Simulation summary

According to r²SCAN, a H interstitial adjacent to a vacant Al site in w-AlN (charge -1, C1 but nearly Cs symmetry, atom: the defect's H, with 1 N as neighbours) has a d(H···N) to the closest acceptor that N–H points towards of 2.49 Å, a nitrogen–nitrogen distance from the donor to the closest acceptor that its N–H bond points towards of 3.29 Å and an angle at H between the donor N and the nearest acceptor (N) that the N-H group faces of 133 degrees.